Task: estimate the PBEsol ΔSCF on r2SCAN geometries result for bismuth at the lanthanum position (BiLa) in hexagonal lanthanum oxide in P-3m1 (charge -2, atom: Bi with 4 O at 2.34 to 2.48 Å, part of the defect) (remark: such values missed their lab check, which had only other elements; metastable, as the same atoms form a lower defect; the frozen core may make Bi's shifts too large).
Answer: Bi 4f BE shift referenced to the bismuth-on-lanthanum defect with charge 0 -1.51 eV